We ran r2SCAN+rVV10 on the RbLuS2(0001)/cubic ZnS(111)A interface and found that its work of separation is 0.291 J/m^2, its shortest interatomic distance across the interface is 3.25 Å and its interface dipole Δ is -1.39 eV.
When the MgPdF6(0001)/SrGeTeO6(0001) interface is calculated with r2SCAN+rVV10, the work of separation is 1.66 J/m^2, the shortest interatomic distance across the interface is 2.17 Å and the interface dipole Δ is 5.60 eV.
We ran r2SCAN+rVV10 on Fm-3m Pt(111) on Fd-3m MgIn2S4(100), fit 2 (remark: this method failed a lab check: work of separation) and found that its work of separation is 1.86 J/m^2.
When the Li2PdO2(001)/Bi2GeTe4(0001) interface is calculated with r2SCAN+rVV10, the work of separation is 0.341 J/m^2, the shortest interatomic distance across the interface is 2.92 Å and the interface dipole Δ is -0.369 eV.
When the SmSF(001)/tetragonal BaTiO3(100) interface is calculated with r2SCAN+rVV10, the work of separation is 1.05 J/m^2, the shortest interatomic distance across the interface is 2.55 Å and the interface dipole Δ is -0.317 eV.
When Fm-3m ZrO2(111) on P63mc ZnO(0001)B, fit 3 is calculated with r2SCAN+rVV10, the work of separation is 2.50 J/m^2, the shortest interatomic distance across the interface is 2.02 Å and the interface dipole Δ is 0.258 eV.
When the CdGeAs2(100)/TmOI(001) interface is calculated with r2SCAN+rVV10, the work of separation is 0.204 J/m^2, the shortest interatomic distance across the interface is 3.44 Å and the interface dipole Δ is 0.0780 eV.
We ran r2SCAN+rVV10 on the TiO2(100) (P4_2/mnm)/FeSi2(201) interface and found that its work of separation is 1.31 J/m^2, its shortest interatomic distance across the interface is 1.71 Å and its interface dipole Δ is 0.739 eV.
We ran r2SCAN+rVV10 on Fm-3m Pt(111) on I4/mcm Hf2Ge(112) and found that its work of separation is 5.74 J/m^2, its shortest interatomic distance across the interface is 2.51 Å and its ΔΦ (Pt relative to Hf2Ge) is 2.50 eV.
We ran r2SCAN+rVV10 on P6/mmm YSi2(11-20) on Fm-3m Au(100), fit 2 and found that its work of separation is 2.19 J/m^2, its shortest interatomic distance across the interface is 2.39 Å and its ΔΦ (YSi2 relative to Au) is -1.36 eV.
We ran r2SCAN+rVV10 on the YB6(110)/Zr5Te6(10-11) interface and found that its work of separation is 1.39 J/m^2, its shortest interatomic distance across the interface is 2.30 Å and its ΔΦ (YB6 relative to Zr5Te6) is 1.48 eV.
We ran r2SCAN+rVV10 on the BaSrTi2O6(100) [perovskite (110)]/Pb2O3(100) interface and found that its work of separation is 0.870 J/m^2, its shortest interatomic distance across the interface is 2.52 Å and its interface dipole Δ is -0.217 eV.
We ran r2SCAN+rVV10 on P63/mmc InSe(0001) on P-3m1 La2O2Se(0001) and found that its work of separation is 0.416 J/m^2, its shortest interatomic distance across the interface is 3.38 Å and its interface dipole Δ is -0.123 eV.
When the Dy(0001)/PdHg(101) interface is calculated with r2SCAN+rVV10, the work of separation is 2.95 J/m^2, the shortest interatomic distance across the interface is 2.67 Å and the ΔΦ (Dy relative to PdHg) is -1.29 eV.
When Fd-3m ZnGa2O4(110) on F-43m AlSb(110) is calculated with r2SCAN+rVV10, the work of separation is 1.51 J/m^2, the shortest interatomic distance across the interface is 1.79 Å and the interface dipole Δ is 0.0239 eV.
We ran r2SCAN+rVV10 on Fm-3m Ag(111) on Cm ScAl3N4(010) [wurtzite (11-20)] (remark: this method failed a lab check: work of separation) and found that its work of separation is 1.10 J/m^2.
We ran r2SCAN+rVV10 on the Ir(111)/Ti3B4(001) interface and found that its work of separation is 4.86 J/m^2, its shortest interatomic distance across the interface is 2.43 Å and its ΔΦ (Ir relative to Ti3B4) is 1.82 eV.
We ran r2SCAN+rVV10 on Pnma Ir2Si(010) on P63/mmc Ru(10-11), fit 2 and found that its work of separation is 5.45 J/m^2, its shortest interatomic distance across the interface is 2.42 Å and its ΔΦ (Ir2Si relative to Ru) is 0.185 eV.
When the Cu2CdSnTe4(103)/monoclinic Ga2O3(100) interface is calculated with r2SCAN+rVV10, the work of separation is 0.314 J/m^2, the shortest interatomic distance across the interface is 1.98 Å and the interface dipole Δ is -0.172 eV.
When the AuI(001)/monoclinic Ga2O3(100) interface is calculated with r2SCAN+rVV10, the work of separation is 0.291 J/m^2, the shortest interatomic distance across the interface is 3.32 Å and the interface dipole Δ is -0.0611 eV.
We ran r2SCAN+rVV10 on the NaBr(100)/cubic GeTe(100) interface, coincidence cell 2 and found that its work of separation is 0.244 J/m^2, its shortest interatomic distance across the interface is 3.43 Å and its interface dipole Δ is -0.0797 eV.
We ran r2SCAN+rVV10 on the FeSe2(010)/CaPtF6(11-20) interface and found that its work of separation is 0.860 J/m^2, its shortest interatomic distance across the interface is 1.95 Å and its interface dipole Δ is -1.83 eV.
When the V3B2(110)/Cu(110) interface is calculated with r2SCAN+rVV10, the work of separation is 4.30 J/m^2, the shortest interatomic distance across the interface is 2.04 Å and the ΔΦ (V3B2 relative to Cu) is -0.550 eV.
We ran r2SCAN+rVV10 on P6/mmm SrAg5(0001) on P63/mmc Zr(0001) and found that its work of separation is 2.89 J/m^2, its shortest interatomic distance across the interface is 2.92 Å and its ΔΦ (SrAg5 relative to Zr) is -0.144 eV.
We ran r2SCAN+rVV10 on Fddd TiSi2(001) on Pm-3m HfIr3(111) and found that its work of separation is 5.23 J/m^2, its shortest interatomic distance across the interface is 2.40 Å and its ΔΦ (TiSi2 relative to HfIr3) is -1.29 eV.
When R-3m SnSb2Te4(0001) on Pm-3m RbCaF3(100) is calculated with r2SCAN+rVV10, the work of separation is 0.224 J/m^2, the shortest interatomic distance across the interface is 3.40 Å and the interface dipole Δ is 0.154 eV.
We ran r2SCAN+rVV10 on the Nb2O5(100)–Zn(0001) interface (remark: this method failed a lab check: a work of adhesion's change between two substrates) and found that its work of separation is 0.520 J/m^2, its interfacial work of adhesion (bounded above by 2γ of the metal) is 0.521 J/m^2 and its wetting angle is 95.6 deg.
When the Ti3Al(0001)/Mg(0001) interface is calculated with r2SCAN+rVV10, the work of separation is 2.42 J/m^2, the shortest interatomic distance across the interface is 2.65 Å and the ΔΦ (Ti3Al relative to Mg) is 0.529 eV.
We ran r2SCAN+rVV10 on Fm-3m Pt(111) on P63mc CdSe(10-10) (remark: this method failed a lab check: work of separation) and found that its work of separation is 1.58 J/m^2.
We ran r2SCAN+rVV10 on Im-3m Na(110) on P6/mmm MgB2(10-11) and found that its work of separation is 1.02 J/m^2, its shortest interatomic distance across the interface is 2.68 Å and its ΔΦ (Na relative to MgB2) is -0.633 eV.
When Pt(111) on Y2Si2O7(110) (thortveitite structure) is calculated with r2SCAN+rVV10 (remark: this method failed a lab check: a work of adhesion's change between two substrates), the work of separation is 1.11 J/m^2, the interfacial work of adhesion (bounded above by 2γ of the metal) is 1.11 J/m^2 and the wetting angle is 118 deg.
When the Ta2C(0001)–Tl(0001) interface is calculated with r2SCAN+rVV10, the work of separation is 2.21 J/m^2, the interfacial work of adhesion (bounded above by 2γ of the metal) is 0.938 J/m^2, the wetting angle is 0 deg and the interfacial spacing d is 2.52 Å.